{"compound": "a-InGaZnO4", "system": "In atom (bonded to 4 O at 2.06 to 2.10 Å), sample 7, generated by quenching, no defect introduced", "method": "r2SCAN with semicore states", "remark": "such values missed their lab check, which had only other elements; a learned potential made the glass; the sign means little, as η is near 1", "¹¹⁵In quadrupole coupling C_Q (eQV_zz/h) [MHz]": -199}
{"compound": "HfCl4 on the fluorinated (001) surface of monoclinic HfO2 carrying 7.6 bridging F atoms per nm²", "system": "molecular adsorption, coverage 0.95 nm⁻²", "method": "RPA+rSE@PBEsol//r2SCAN+rVV10", "remark": "not checked against measurements; one of several forms of this termination; the surface is metastable, as it has a lower form", "ΔE_ads (negative means binding) [eV]": -2.61}
{"compound": "amorphous SiO2 with 4.1 F per nm²", "system": "ligand transfer F* + BCl3 → Cl* + BFCl2, which hands Cl to a top Si atom (originally bonded to 3 O and 1 F), 1.45 nm² cell", "method": "r2SCAN+rVV10", "remark": "one patch of a glass that a learned potential made", "Bader charge of the reacting Si atom at the transition state [e]": 3.32, "Bader charge of the reacting F atom at the transition state [e]": -0.87, "Bader charge of the reacting B atom at the transition state [e]": 2.17, "Bader charge of the reacting Cl atom at the transition state [e]": -0.68}
{"compound": "the reaction NHNH* → NHN* + H* on Mo(110)", "method": "harmonic transition-state theory on rev-vdW-DF2", "remark": "this method missed its lab check on barriers", "base-10 logarithm of the forward reaction rate constant in s⁻¹ at 200 °C": 2.8, "base-10 logarithm of the forward reaction rate constant in s⁻¹ at 300 °C": 4.7, "base-10 logarithm of the forward reaction rate constant in s⁻¹ at 400 °C": 6.0, "log10 of the reverse rate coefficient in s⁻¹ per surface site at 300 °C, for unit coverages of the reacting species": -0.8, "log10 of the reactive uptake coefficient per gas-surface collision at T = 300 °C": 0.0}